DFT results

DFT-r2SCAN run on Ge on Si's site near the interface of pseudomorphic Si0.5Ge0.5 on Si(001), 2.0 Å into Si from interface 1, 4-fold Si-coordinated site (remark: one site in one model; shallow levels aren't counted) finished: stable charge across the gap of Si0.5Ge0.5 = 0.00 e
DFT-r2SCAN run on wurtzite GaN alloyed with Zn and Si at 8.33% and 8.33% of the cation sites, respectively, (0001) film, +2% biaxial strain, one Ga₄₀Zn₄Si₄N₄₈ SQS, lowest-barrier unconstrained switching path found, 48 f.u. (remark: not checked against measurements) finished: switching barrier = 94.4 meV per formula unit
DFT-HSE06 run on monoclinic ZrO2 (P21/c), Ca on Zr's site next to a vacancy of O, charge +1, spin 1/2, on the O site with 3 Zr at a mean 2.09 Å, about C1 symmetry, nucleus: Zr with 7 O at 2.05 to 2.25 Å, 2.25 Å from the atom with the most spin (remark: this charge is never the stable one; the isotropic part lacks core polarization) finished: axial ⁹¹Zr hyperfine coupling b (A∥ = a + 2b) = 0.45 MHz
DFT-HSE06 run on single arsenic vacancy near the interface of fully strained Al₀.₂₅Ga₀.₇₅As on (001)-oriented GaAs, GaAs side of interface 1, depth 6.4 Å, 4 Ga first neighbours (remark: one site in one model; a metastable level; the defect moves or rebonds away from this site; not converged with the cell's size; this method missed its lab check) finished: vertical level above valence band of GaAs (charge -2 to -3) = 0.99 eV, relaxation energy after the vertical transition (charge -2 to -3) = 0.27 eV, vertical level above valence band of GaAs (charge -3 to -2) = 0.57 eV, relaxation energy after the vertical transition (charge -3 to -2) = 0.15 eV, mass-weighted displacement ΔQ between the charge states (-2/-3) = 3.5 amu^½ Å
PBEsol on rescaled r2SCAN geometries run on N1 Ta2 (P3̄m1, #164), suspended 0.79 nm diameter [0001]-oriented nanowire, 18 atoms/cell, cell formula Ta₁₂N₆, 300 K, I ∥ wire axis (remark: not checked against measurements) finished: ballistic conductance (Fermi level shifted by -0.2 eV) = 1.72 G₀, ballistic conductance (Fermi level shifted by -0.1 eV) = 1.56 G₀, ballistic conductance (Fermi level shifted by +0.1 eV) = 1.54 G₀, ballistic conductance (Fermi level shifted by +0.2 eV) = 2.26 G₀
DFT-r2SCAN run on near-interfacial V_O defect containing 2 added H atoms, a-SiO₂ on a-InGaZnO₄, 3.1 Å into the a-InGaZnO₄ from interface 2 (remark: one site in one model; the glass itself may hold the carrier; the passivant doesn't stay bonded at the defect; an unsure charge correction; the same calculation in HSE06 missed its lab check) finished: transition level above valence band of amorphous InGaZnO4 (+4/+2) = 1.40 eV
r2SCAN+rVV10 run on shorted FeCAP made of (001)-oriented Pca21 Hf₀.₅Zr₀.₅O₂ and (111)-oriented, tantalum-terminated TaN electrodes, cation-ordered alloy, 8 cation planes thick, rocksalt TaN coherently strained to the film, sharp interfaces, no domain walls, P with respect to cubic fluorite, nitrogen excess of 1/2 per outermost cation at the upper interface, P toward that interface (remark: not checked against measurements; an electrode reconstructed; the film became distorted at an interface) finished: out-of-plane zero-field polarization of the structure in the film's middle (counted from cubic fluorite) = 54.5 μC/cm², electric displacement field in the film's middle = 54.2 μC/cm², out-of-plane strain in the film's middle (relative to the bulk at the same in-plane lattice) = 0.1 %
DFT-PBEsol run on otherwise H-covered Si(111), band of the Si-Si stretch of SiH bonded to two Cl and Si (mixed with the symmetric Si-Cl stretch of Cl bonded to Si; motion of the slab's own bonds; one mode per cell) at the reacting site after the step SiH2Cl2(g) → SiHCl2* + H* (at two neighbouring top atoms (bare Si and bare Si)), 1.2 nm² cell (remark: not checked against measurements; the product may have lower forms; less sure, as it couples to atoms that were held; rough, from few k-points) finished: infrared intensity (per cell, summed over both in-plane directions) = 1.2 km/mol
r2SCAN-D4//ωB97X-D3(BJ) run on gas-phase reaction SiCl₃CH₃ + HCl → SiCl₄ + CH₄ finished: reaction enthalpy at 298 K = -73.2 kJ/mol
LAK on r2SCAN geometries run on amorphous mixed oxide of indium, gallium and zinc in the atomic proportions 1:3:6, O atom (bonded to 1 Ga and 3 Zn; 3.66 Å from the defect) at interstitial H (charge -1; as H on metal; nearest metals In at 1.8 Å, Zn at 1.9 Å, Zn at 2.5 Å, Zn at 3.0 Å and Zn at 3.0 Å) (remark: such values missed their lab check; a learned potential made the glass; usually not the lowest form at this charge; the sign means little, as η is near 1) finished: quadrupole coupling C_Q of ¹⁷O = -2.67 MHz
ωB97M-V//ωB97X-D3(BJ) run on gas-phase protolysis Ru(CH3)Cp(CO)2 + HBr → RuCpBr(CO)2 + CH4 (remark: this method missed its lab check on activation energies) finished: transition-state enthalpy at 298 K (relative to the separated reactants, singlet path, step 1 of 2) = 67.6 kJ/mol
RPBE at r2SCAN's lattice run on wurtzite ZnO (P63mc), Ag on Zn's site next to Al on Zn's site, charge +1, C1 symmetry finished: mean distance from Al to 4 O neighbours (for the defect's Al) = 1.786 Å
LAK on r2SCAN geometries run on amorphous GaZnO_x (Ga/Zn = 2/1), Zn atom (with a share of the trapped electrons; neighbours O at 1.97, 2.09 and 2.22 Å; nearest metal Zn at 2.39 Å; 3.76 Å from the defect) at interstitial H (charge -1; as a hydroxyl; nearest metals Ga at 2.4 Å, Zn at 2.5 Å, Zn at 3.1 Å, Ga at 3.1 Å and Zn at 3.2 Å) (remark: such values missed their lab check; a learned potential made the glass; it may ionize in a larger cell; metals trap two of the electrons) finished: quadrupole coupling C_Q of ⁶⁷Zn = 22.4 MHz, field-gradient asymmetry η = 0.75
DFT-r2SCAN run on wurtzite GaN (P63mc), Si on Ga's site next to a vacancy of Ga, charge 0, C1 symmetry, local vibrational mode: the highest of 7, mainly a stretch of N-Si (remark: the ground state's spin is unsure) finished: share of the mode's kinetic energy (on an N 1.70 Å from the defect's Si) = 0.72, share of the mode's kinetic energy (on the defect's Si) = 0.24, angle of the motion from the c axis (for the defect's Si) = 69 degrees
rev-vdW-DF2 run on Ir_Ru defect 2.1 Å beneath the Al/Ru-terminated (110) surface of RuAl (remark: this method missed its lab check on pure metals) finished: substitution energy (Ir taken from solid Ir, Ru returned to solid Ru) = -0.79 eV, segregation energy (from the like site 4.2 Å deep, negative if this site is favored) = 0.07 eV
r2SCAN+rVV10 run on polar orthorhombic ZrO₂ (space group Pca2_1) with 3.12% of the cations replaced by Mg and 6.25% by Ta, zero pressure, single Zr₂₉Ta₂MgO₆₄ SQS realization, uniform (no nucleation or domain walls) switching via Pbcm with through-plane O displacement past the cations finished: volume per cation site (at the transition state) = 32.81 Å³, computed band gap (at the transition state) = 4.13 eV
vdW-DF2 run on F2 adsorbed on W(110), with half a layer of O in threefold hollows (2×1), coverage 0.88 per nm², reacted: split into 2 × F (on W), 1 F-F bond opened (remark: not checked against measurements) finished: reactive adsorption energy from the gas (negative if exothermic) = -7.45 eV
ωB97M-V//ωB97X-D3(BJ) run on gas-phase electron-impact dissociative ionization TaCl₄(NiPr₂) + e⁻ → Cl⁺ + TaCl₃(NiPr₂) + 2e⁻ (remark: not checked against measurements) finished: thermochemical threshold energy at 0 K = 16.57 eV
DFT-r2SCAN run on amorphous In-Ga oxide (In:Ga = 3:1), O atom (bonded to 3 In; 3.97 Å from the defect) at an O vacancy holding one H (charge -1; as H on metal; the missing O was bonded to 3 In and 1 Ga; nearest metals In at 1.9 Å, In at 2.0 Å, Ga at 2.1 Å, In at 2.7 Å and Ga at 3.7 Å) (remark: not checked against measurements; a learned potential made the glass; it may ionize in a larger cell; metals trap two of the electrons, and in HSE06 such forms are almost never as stable as charge +1; without the cell's charged background, about 0.2 eV higher per unit of positive charge; with the core hole its sign may differ) finished: initial-state O 1s binding-energy shift (relative to its element's mean in the defect-free film) = -0.49 eV, initial-state O 1s binding-energy shift (relative to the same atom without the defect) = 0.00 eV
DFT-HSE06 run on ordered Hf₀.₅Zr₀.₅O₂ (P1̄, #2), manganese at the hafnium position, ordered alloy, elemental reference states for all atomic chemical potentials (remark: a hybrid suits this metal reservoir poorly; not checked against measurements) finished: formation energy with Fermi level in mid gap = 5.88 eV, most stable charge with Fermi level in mid gap = -1 e, formation energy with Fermi level at valence band top (charge +3) = 4.79 eV, formation energy with Fermi level at valence band top (charge 0) = 6.72 eV, formation energy with Fermi level at valence band top (charge -1) = 8.60 eV, formation energy with Fermi level at valence band top (charge -2) = 11.40 eV
transition-state theory on RPBE//r2SCAN+rVV10 run on hydroxylated bixbyite In2O3(111), with 3.4 bridging OH per nm², reaction O-SnBr3* + H2O → O-SnBr2(OH)* + HBr (co-reactant's ligand exchange; following O-H* + SnBr4 → O-SnBr3* + HBr; the grafted Sn is bonded to one O and one OH of the surface), 1.78 nm² cell (remark: r2SCAN+rVV10 missed its lab check on barriers; a higher saddle may lie on the way; a lower path may exist; the barrier may be largely the molecule's release from another site) finished: log10 of the rate of crossing the barrier in s⁻¹ (from the gas at 1 Torr, per free site, 200 °C) = -5.8, log10 of the rate of crossing the barrier in s⁻¹ (from the gas at 1 Torr, per free site, 300 °C) = -4.3, log10 of the rate of crossing the barrier in s⁻¹ (from the gas at 1 Torr, per free site, 400 °C) = -3.1, log10 of the rate constant of crossing the barrier in s⁻¹ (from the adsorbed state, 100 °C) = -2.4, log10 of the rate constant of crossing the barrier in s⁻¹ (from the adsorbed state, 200 °C) = 1.0, log10 of the rate constant of crossing the barrier in s⁻¹ (from the adsorbed state, 300 °C) = 3.3
ωB97X-D3(BJ) run on gas-phase reaction MoCp2 + cyclo[NHSiH2NHSiH2] → MoH(cyclo[NSiH2NHSiH2])Cp2, second reactant: a molecular model of a silazane ring of two Si; surface modeled: silicon nitride (remark: a structure keeps a stray imaginary mode) finished: H-N distance (reacting bond in the second reactant) = 1.00 Å, H-N Mayer bond order (reacting bond in the second reactant) = 0.96
PBEsol + Kubo-Greenwood run on ZrN (Fm-3m), randomly placed Ti atoms on Zr sites, 2.9 per 100 lattice sites, or 6% of the Zr sites, atoms at rest, averaged over directions finished: residual resistivity = 1.2 μΩ cm, residual resistivity per defect concentration = 0.42 μΩ cm per % of sites
DFT-HSE06 run on substitutional As on the Si site near the Si₃N₄ surface covered with SiO₂, d = 1.1 Å from interface 2 into a-SiO₂, first shell 1 N / 3 O (remark: one site in one model) finished: net spin moment (charge state -1) = 0.00 μB, length of the As atom's shortest bond, to O (charge state -1) = 1.802 Å, intrinsic atomic orbital (IAO) charge of the As atom (charge state -1) = 1.23 e
DD-r2SCAN + one-dimensional multiphonon theory with HSE06 coupling run on rutile TiO2 (P42/mnm), Zn on Ti's site, net spin 1 μB at charge -1 and 0 μB at charge -2 (remark: one charge is never the lowest (negative U); depends on the cell's size; other routes probably dominate; such values missed their lab check badly, and real capture can be far faster) finished: direct multiphonon capture cross-section at 300 K (electron capture at charge -1) = 5.4e-24 cm²
DFT-HSE06 run on cubic diamond (C), complex formed by a substitutional magnesium dopant and interstitial hydrogen, charge 0, spin 1/2, about Cs symmetry, nucleus: H with 1 C at 1.04 Å and 1 Mg at 1.56 Å, part of the defect, 2.41 Å from the atom with the most spin finished: isotropic ¹H hyperfine coupling a = -1.57 MHz, axial ¹H hyperfine coupling b (A∥ = a + 2b) = -3.47 MHz, net spin on the atom (in its Voronoi cell) = 0.012 electrons
one-shot HSE06 on r2SCAN+rVV10 orbitals and geometries run on a free-standing (101) film of 12 cation layers cut from polar orthorhombic (Pca21) HfO2, polar axis c, with 3 H2O taken up on each face and 1 × (H⁺ taken off on the positive face and H⁺ added on the negative face) per 36 Å² cell (remark: not checked against measurements; the bare film is only metastable) finished: energy change from the bare film (per cell, taking up H2O, negative if favorable) = -9.611 eV
rev-vdW-DF2 run on clean iridium (111) surface, ordered monolayer of the carboxylic acid C5H10O2 (R-COOH → RCOO* + ½ H2, R = butyl), 2-molecule cell, 4.49 molecules/nm² finished: number of gauche bonds in the tails = 0 per cell, mean number of bonds to the surface = 2 per molecule, mean bond length from the molecule's O to the surface's Ir = 2.12 Å
optB88-vdW//rev-vdW-DF2 run on dissociation of adsorbed CHNH into CNH* and H* on Al-terminated Ni₂Al₃(101̄1) (remark: the same calculation in rev-vdW-DF2 missed its lab check) finished: activation barrier from the adsorbed reactant = 2.04 eV
r2SCAN+rVV10 run on β-Si3N4(0001) with 6.0 NH2 and 6.0 NH per nm², band of the N-H stretch of weakly hydrogen-bonded NH bonded to two Si (2 modes per cell) at the reacting site before the step N-H* + SiCl4 → N-SiCl3* + HCl, 1.5 nm² cell (remark: not checked against measurements) finished: infrared intensity (per cell, field normal to the surface) = 22 km/mol
PBEsol on HSE06 geometries run on zinc-blende GaP, tin at the phosphorus position, charge 0, spin 1/2, about C1 symmetry, nucleus: P with 4 Ga at 2.34 to 2.37 Å, 3.91 Å from the atom with the most spin (remark: the isotropic part lacks core polarization; in a test radical the isotropic part was over 25% off the all-electron value) finished: isotropic ³¹P hyperfine coupling a = 35.1 MHz, axial ³¹P hyperfine coupling b (A∥ = a + 2b) = 20.9 MHz
DFT-r2SCAN run on 4H-SiC, complex formed by fluorine at the carbon position and vanadium at the silicon position, 4H polytype, charge -1, Cs symmetry, atom: the defect's F, with 1 Si and 1 V as neighbours finished: bond angle Si-F-V = 140 degrees